crystal  symmetry  case  functional  remark  result
fluorinated wurtzite ZnO(10-10) with 11.9 F per nm²  -  F atom (bonded to 2 Zn of the surface; one of 3 alike) of reacted NF3 (split into NO (with O from the slab, with no bond to the surface) and 3 × F (on Zn)), θ = 0.75 nm⁻²  r2SCAN ΔSCF on r2SCAN+rVV10 geometries  not checked against measurements; the surface is metastable, as it has a lower form; other products may be lower  core-level F 1s binding-energy shift (relative to F bonded to N in gaseous NF3) -3.39 eV; initial-state part of the F 1s shift (relative to F bonded to N in gaseous NF3) -1.42 eV; final-state (screening) part of the F 1s shift (relative to F bonded to N in gaseous NF3) -1.97 eV
As1 Ga1  -  substitutional Cu impurity at the Ga site, total spin moment of 2 μB in the 0 charge state and 1 μB in the -1 charge state  r²SCAN  depends on the cell's size  mass-weighted displacement ΔQ between the charge states (0/-1) 1.38 amu^½ Å; largest displacement of an atom between the charge states (0/-1) 0.05 Å
(100)-oriented Si0.5Ge0.5 with a 2×1 surface whose dimer atoms each carry one H  -  etch step (*Ge)GeH3 → *GeH + GeH2(g) (GeH2 leaving; once the site has reacted with 2 H2), simulation cell of 1.22 nm²  rev-vdW-DF2//r2SCAN+rVV10  r2SCAN+rVV10 missed its lab check on desorption; may include the relief of strain in an etched pit; one random arrangement of the alloy  reaction energy (to the separated products) 2.00 eV
Si  -  Na interstitial next to a substitutional C impurity, total spin moment of 1 μB in the 0 charge state and 0 μB in the -1 charge state  DD-r2SCAN  one charge is never the lowest (negative U); the pair isn't bound at some charges; such values missed their lab check  emission width at 0 K (electron capture at charge 0) 0.10 eV; emission width at 0 K (hole capture at charge -1) 0.11 eV
reaction [Pb(C3H2O4)(H2O)3] + C3H2O4²⁻ ⇌ [Pb(C3H2O4)2(H2O)]²⁻ + 2 H2O in aqueous solution  -  ligand, in any protonation state: malonate  ωB97M-V/SMD//B3LYP-D4 with 12 explicit outer waters  this method missed its lab check; the method's mean absolute error on like measurements is 2.5 log units  log10 of the binding constant at 25 °C 0.6; standard Gibbs energy of reaction at 25 °C -3.5 kJ/mol
Ga1 N1  -  substitutional Pd impurity at the Ga site, charge +1, spin 1, about C3v symmetry, nucleus: N with 1 Pd at 1.97 Å and 3 Ga at 2.00 Å, 1.97 Å from the atom with the most spin  PBEsol on HSE06 geometries  -  isotropic ¹⁴N hyperfine coupling a 1.32 MHz; axial ¹⁴N hyperfine coupling b (A∥ = a + 2b) -1.00 MHz; quadrupole coupling eQVzz/h of ¹⁴N 3.39 MHz; net spin on the atom (in its Voronoi cell) 0.059 electrons
cubic ordered In0.25Al0.75As  P-43m, #215  substitutional Ta impurity at the Al site, atomically ordered alloy  DD-RSH-CAM  spin-orbit coupling matters here, and is left out; less sure for a partly filled d or f shell; a charge may not be stable  transition level above valence band (0/-1) 2.18 eV; transition level below conduction band (0/-1) 0.07 eV
Si dangling bond back-bonded to three O atoms near the Si(001)/SiO2 interface, model 3  -  3.6 Å into the amorphous SiO2 from interface 2, total charge 0, reaction: Si-H + NH3 → Si-NH2 + H2  RPBE  one path at one site in one model; the products have a lower arrangement; not checked against measurements  energy of the final state relative to the neutral passivated site alone and NH3 in the gas 0.36 eV
YF3(010)  -  ligand transfer F* + Si(CH3)4 → CH3* + SiF(CH3)3, which hands CH3 to a top Y atom (originally bonded to 8 F), 1.66 nm² cell  r2SCAN+rVV10  -  length of the new C-Y bond in the product 2.58 Å
BAs  F-43m  in compression along [110], other stresses relaxed  GGA-PBEsol  -  true compressive stress (at 0.8% compressive strain) 2.50 GPa; true compressive stress (at 2% compressive strain) 6.53 GPa; true compressive stress (at 4% compressive strain) 13.8 GPa; true compressive stress (at 6% compressive strain) 22.0 GPa; true compressive stress (at 8% compressive strain) 31.1 GPa; true compressive stress (at 10% compressive strain) 40.7 GPa
amorphous Ga-Zn-O with Ga:Zn = 1:5  -  O atom (neighbours Zn at 1.96 Å (which has 3 O), Zn at 1.99 Å (4 O), Zn at 2.00 Å (4 O), Zn at 2.01 Å (4 O); 2.19 Å from the defect) at an O vacancy holding one H (charge 0; as H on metal; the missing O was bonded to 4 Zn; nearest metals Zn at 1.8 Å, Zn at 1.9 Å, Zn at 2.1 Å, Zn at 2.4 Å and Zn at 3.6 Å)  r²SCAN  a learned potential made the glass; this form is never the stable one in HSE06  net s spin on the atom (in its PAW sphere) 0.008 electrons; net p spin on the atom (in its PAW sphere) 0.058 electrons
isolated Co adatom on Al(111) whose top layer contains Mn at a fraction of 1/4  -  -  r2SCAN+rVV10  not checked against measurements; the adatom is metastable, as it's lower once it enters or rearranges the surface; the adatom is partly embedded, or the surface buckles under it; functionals disagree on its spin; the added element's arrangement is assumed  hopping diffusion barrier in the easiest direction 0.502 eV; barrier for exchange with a surface atom 0.186 eV
Al1 N1  -  substitutional Si impurity at the Al site next to a substitutional O impurity at the N site, charge +1, spin 1/2, about Cs symmetry, nucleus: N with 1 Si at 1.78 Å and 3 Al at 1.92 to 1.95 Å, 1.78 Å from the atom with the most spin, mean of 2 alike  r2SCAN on HSE06 geometries  this charge is never the stable one; in a test radical the isotropic part was over 25% off the all-electron value  isotropic ¹⁴N hyperfine coupling a 25.2 MHz; axial ¹⁴N hyperfine coupling b (A∥ = a + 2b) 2.87 MHz
otherwise uncovered (10-10) surface of InN  -  reaction H2(g) + Cl* → H* + HCl(g) (exchange with a surface group; the molecule's H atom bonds to the surface group's Cl atom, and the rest of the molecule stays on the surface) at a surface In atom, neighbouring N capped by H, 1.61 nm² simulation cell  transition-state theory on rev-vdW-DF2//r2SCAN+rVV10  not checked against measurements; the products lie above the transition state; the saddle may be that of another motion  log10 of the rate of crossing the barrier in s⁻¹ (from the gas at 1 Torr, per free site, 400 °C) -3.8; log10 of the rate of crossing the barrier in s⁻¹ (from the gas at 1 Torr, per free site, 550 °C) -2.4; log10 of the rate of crossing the barrier in s⁻¹ (from the gas at 1 Torr, per free site, 700 °C) -1.4
amorphous In-Zn-O with In:Zn = 1:5  -  In atom (bonded to 4 O; 3.70 Å from the defect) at an O vacancy holding two H (charge 0; as two H on metals; the missing O was bonded to 2 In and 2 Zn; nearest metals Zn at 1.9 Å, In at 2.2 Å, In at 2.5 Å, Zn at 2.7 Å and Zn at 3.6 Å)  HSE06 on r2SCAN geometries  such values missed their lab check, which had only other elements; a learned potential made the glass  quadrupole coupling C_Q of ¹¹⁵In -213 MHz
a-In–Ga–Zn–O with cation ratio In:Ga:Zn = 2:3:1  -  O atom (of a hydroxyl; neighbours Ga at 1.83 Å (which has 4 O), In at 2.15 Å (6 O); H at 1.043 Å; 1.04 Å from the defect) at interstitial H (charge -1; as a hydroxyl; nearest metals Ga at 2.4 Å, Ga at 2.5 Å, In at 2.6 Å, Ga at 2.8 Å and In at 3.2 Å)  HSE06 ΔSCF on r2SCAN geometries  a learned potential made the glass; the structure isn't a minimum in HSE06; metals trap two of the electrons, and in HSE06 such forms are almost never as stable as charge +1; without the cell's charged background, about 0.2 eV higher per unit of positive charge  core-level O 1s binding-energy shift (relative to its element's mean in the defect-free film) 0.71 eV